Simulation summary

## Mg-Pd-Pt compound MgPd2Pt5 (space group #139)
DFT-r2SCAN results
shear modulus: 78 GPa
Young's modulus: 208 GPa

## FeSi (iron monosilicide) (space group #12), (20-1) face
DFT-r2SCAN results
surface energy: 1.85 J/m²

## kyanite (Al2SiO5), Cl in an interstitial position (Cl_i)
r2SCAN, against HSE06's band edges results
defect's donor level, below the conduction-band bottom: 3.91 eV
defect's acceptor level, above the valence-band top: 3.79 eV
defect's deepest level, from the nearer band edge: 3.79 eV

## tetragonal scheelite BVO
DFT-r2SCAN results
density: 7.05 g/cm³
energy above competing phases: -66 meV/atom
cohesive energy: 5.15 eV/atom
observed: BiVO4 (pucherite, Pbcn): density 6.69 g/cm³

## Hf-Sn compound Hf5Sn4 (space group #193), (10-11) face
DFT-r2SCAN results
work function: 4.05 eV

## rubidium hafnium zirconium nitride (RbHf4Zr2N7) (space group #166)
DFT-r2SCAN results
share of the equilibrium shape on its main form of face: 73 %
elongation of the equilibrium shape: 1
sphericity of the equilibrium shape: 0.56

## Mg2Be3(PO4)3(OH)·6H2O (space group #173)
DFT-r2SCAN results
bulk modulus: 61 GPa

## HfSeS (space group #216)
r2SCAN+rVV10 results
density: 6.65 g/cm³
energy above competing phases: 14 meV/atom
cohesive energy: 5.82 eV/atom

## Sr23O22(O2)2 (space group P4/mmm)
DFT-r2SCAN results
density: 4.76 g/cm³
energy above competing phases: 41 meV/atom
cohesive energy: 5.12 eV/atom

## AlF (aluminum monofluoride) (space group #216)
G0W0@r2SCAN results
calculated least direct gap by G0W0 with spin-orbit coupling: 0.77 eV
calculated excess of the least direct gap over the band gap by G0W0 with spin-orbit coupling: 0.02 eV

## CuZr2(AsO4)3 (space group #167)
DFT-r2SCAN results
volume: 15.1 Å³ per atom

## ordered Sn0.5Ge0.5Te (space group #11)
r2SCAN+rVV10 results
magnetic moment: 0.00 μB per atom

## GaSiTe (space group R-3m)
G0W0@r2SCAN results
calculated band gap by G0W0: 1.66 eV

## scandium carbide (Sc2C3) (space group #139), (110) face
DFT-r2SCAN results
surface energy: 1.39 J/m²

## Ba3Ga3Ti2NbO14 (space group #150), ion: H, by: interstitial, directions: 1
a learned potential (on structures that it relaxed and DFT didn't) results
migration barrier for interstitial H along the easiest path, by a learned potential: 0.58 eV

## MgZnGa2Al2Te2Se6 (space group C2)
r2SCAN+rVV10 results
calculated band gap: 2.26 eV

## BHS (space group #160)
r2SCAN+rVV10 results
bulk modulus: 40 GPa

## cobalt telluride (CoTe3) (space group #162), (2-1-11) face, no spin
r2SCAN+rVV10 results
surface energy: 0.52 J/m²

## lithium silver gold fluoride (Li7Ag32AuF40) (space group #1), (01-1) face
DFT-r2SCAN results
surface energy: 0.52 J/m²

## lithium silver selenide (LiAg3Se2) (space group #224)
r2SCAN+rVV10 results
formation energy: -0.39 eV per atom

## LiMg14Ni4TcO20 (space group #10)
r2SCAN+U results
magnetic moment: 0.03 μB per atom

## platinum copper arsenide (Pt6Cu5As) (space group #71), (100) face
DFT-r2SCAN results
surface energy: 1.73 J/m²

## (11-1)-oriented In16SnSe8S15 surface (space group #8)
DFT-r2SCAN results
remark: perhaps lowered by a distortion
surface energy: 0.30 J/m²

## NaNb4O5Cl (space group #123)
DFT-r2SCAN results
bulk modulus: 123 GPa